DFT results

At the harmonic transition-state theory on rev-vdW-DF2 level, the reaction Ru(C6H6)(chd)* → Ru(cyclo[CH2CHCHCHCHCH])(C6H6)* + H* on Ru(0001) precovered with 7.5 O per nm² (1.59 nm² cell, chd: 1,3-cyclohexadiene) (remark: this method missed its lab check on clean surfaces' barriers; may be too fast, as any rise to the separated fragments isn't counted) shows a log10 of the forward rate constant in s⁻¹ (200 °C) of 0.8, a log10 of the forward rate constant in s⁻¹ (300 °C) of 2.9 and a log10 of the forward rate constant in s⁻¹ (400 °C) of 4.4.